Calculations on Sr2GeMnO6 [P-3m1] with DFT (r2SCAN) (remark: not the ground state) yield a directional harmonic mean hole mass ⟨1/m_h*⟩⁻¹ of 1.635 m_0 and a maximum local spin moment of 2.492 Bohr magnetons.
Calculations on a sheet of GaTe (+0.75% biaxial strain in its plane) with DFT (r2SCAN) yield a directional harmonic mean hole mass ⟨1/m_h*⟩⁻¹ of 1.697 m_0, a strain energy E_s of 0.891 meV per atom and an avg. in-plane σ_2D (tension > 0) of 0.606 N/m.
Calculations on Al3P2As [Cm] with DFT-PBE yield a directional harmonic mean hole mass ⟨1/m_h*⟩⁻¹ of 0.305 m_0 and a total energy with respect to the Imm2-ordered phase of 1.862 meV per atom.
With DFT (LDA), we obtain for Sr2TiSnO6 [I4/m] (+1.5% uniaxial strain along [001], other dimensions held) (remark: doubtful) a directional harmonic mean hole mass ⟨1/m_h*⟩⁻¹ of 1.838 m_0.
With DFT-PBEsol, we obtain for LaLuO3 [P3m1] a directional harmonic mean hole mass ⟨1/m_h*⟩⁻¹ of 1.148 m_0, a VRH shear modulus G of 32.21 GPa, a Young's modulus (Voigt–Reuss–Hill average) of 89.56 GPa, an elastic stiffness constant C11 of 224.8 GPa and an elastic stiffness constant C12 of 153.2 GPa.
Calculations on PbZnSnSe4 [I-4] with DFT-PBEsol yield a directional harmonic mean hole mass ⟨1/m_h*⟩⁻¹ of 0.848 m_0.
Calculations on MgCd2Zn3O6 [Cm] (+1.2% equibiaxial strain in (100)) with DFT-PBEsol yield a directional harmonic mean hole mass ⟨1/m_h*⟩⁻¹ of 0.387 m_0, a strain energy E_s of 1.459 meV per atom and a mean in-plane normal stress in the tension-positive convention of 1.578 GPa.
With WC, we obtain for Pb5HgS6 [P-6m2] (remark: doubtful: the gap is so narrow that the bands may be inverted) a directional harmonic mean hole mass ⟨1/m_h*⟩⁻¹ of 0.258 m_0.